r²SCAN predicts that SrMg2Pd [Cmcm] has a share of sunlight that a flat surface absorbs of 28 %, a plasmonic quality −ε1/ε2 at 532 nm of 1.00, a reflectance at 532 nm of 65 %, a transmittance of daylight through a film 10 nm thick of 45 % and a contrast of the reflectance between polarisations at 532 nm of 11 points. r²SCAN gives Mg5Pd [P4/mmm] a share of sunlight that a flat surface absorbs of 17 %, a plasmonic quality −ε1/ε2 at 532 nm of 2.41, a reflectance at 532 nm of 85 % and a transmittance of daylight through a film 10 nm thick of 24 %. r²SCAN gives Sn2Sb3Te2 [R-3m] a share of sunlight that a flat surface absorbs of 22 %, a plasmonic quality −ε1/ε2 at 633 nm of 0.67, a reflectance at 633 nm of 73 %, a transmittance of daylight through a film 10 nm thick of 15 %, a contrast of the reflectance between polarisations at 633 nm of 2 points and a mean ε2 of the transitions between bands from 800 to 2500 nm of 63.4. r²SCAN+rVV10 predicts that PtTeI [Pmmn] has a share of sunlight that a flat surface absorbs of 50 %, a plasmonic quality −ε1/ε2 at 633 nm of 0.00 and a reflectance at 633 nm of 54 %. r²SCAN predicts that hexagonal Pd2Si has a share of sunlight that a flat surface absorbs of 46 %, a plasmonic quality −ε1/ε2 at 633 nm of 0.00, a reflectance at 633 nm of 51 %, a transmittance of daylight through a film 10 nm thick of 21 %, a contrast of the reflectance between polarisations at 633 nm of 7 points and a mean ε2 of the transitions between bands from 800 to 2500 nm of 18.5. r²SCAN gives BaCuGa3 [I4mm] a share of sunlight that a flat surface absorbs of 38 %, a plasmonic quality −ε1/ε2 at 633 nm of 0.67, a reflectance at 633 nm of 60 % and a transmittance of daylight through a film 10 nm thick of 31 %. r²SCAN predicts that Mg2Zn3Al [P63/mmc] has a share of sunlight that a flat surface absorbs of 20 %, a plasmonic quality −ε1/ε2 at 250 nm of 3.59, a reflectance at 250 nm of 84 % and a transmittance of daylight through a film 10 nm thick of 10 %. r²SCAN predicts that ThMo2SiC [Cmcm] has a share of sunlight that a flat surface absorbs of 42 %, a plasmonic quality −ε1/ε2 at 450 nm of 0.00, a reflectance at 450 nm of 50 % and a contrast of the reflectance between polarisations at 450 nm of 10 points. r²SCAN+rVV10 gives PbNb2CCl2 [P-3m1] a share of sunlight that a flat surface absorbs of 46 %, a plasmonic quality −ε1/ε2 at 633 nm of 0.23 and a reflectance at 633 nm of 56 %. r²SCAN predicts that CuZnGe [F-43m] has a share of sunlight that a flat surface absorbs of 29 %, a plasmonic quality −ε1/ε2 at 633 nm of 0.25, a reflectance at 633 nm of 51 %, a transmittance of daylight through a film 10 nm thick of 30 %, a contrast of the reflectance between polarisations at 633 nm of 0 points and a ratio of the second-greatest to the greatest of the three principal plasma energies of 1. r²SCAN+rVV10 gives Sn3Bi2Sb6 [R-3m] a share of sunlight that a flat surface absorbs of 19 %, a plasmonic quality −ε1/ε2 at 633 nm of 1.14 and a reflectance at 633 nm of 82 %. r²SCAN+rVV10 predicts that BaCu2Sb2 [I4/mmm] has a share of sunlight that a flat surface absorbs of 51 %, a plasmonic quality −ε1/ε2 at 1550 nm of 1.08, a reflectance at 1550 nm of 64 %, a transmittance of daylight through a film 10 nm thick of 26 %, a contrast of the reflectance between polarisations at 1550 nm of 52 points and a ratio of the second-greatest to the greatest of the three principal plasma energies of 1.